First-principles data

formula; symmetry; method; formation energy [eV/atom]
CFN; P4/nmm; PET-MAD-S 1.6+D3(BJ) (machine-learned potential); -0.2